When a Si vacancy near the interface of SiO2 on 4H-SiC(1-100) (5.5 Å into the 4H-SiC from interface 1, at a site bonded to 4 C) is calculated with r2SCAN (remark: one site in one model; a metastable level in HSE06; the defect moves or rebonds away from this site; the same calculation in HSE06 missed its lab check), the Et − Ev (+1/-1), 4H-SiC is 1.51 eV.